Calculated properties

Ru substituting for Cu at the coincidence interface of Al-terminated θ-CuAl2(001) with TiN(001), one solute atom per 0.72 nm², matched at 1:4 surface cells, rotated by 0°, TiN strained by 0.3% and 0.3% by r²SCAN (remark: not checked against measurements; an idealized interface, with no sites tried inside the TiN) => free surface segregation energy, bulk CuAl₂ substitutional site → CuAl₂ fracture surface (negative when surface-bound) -0.30 eV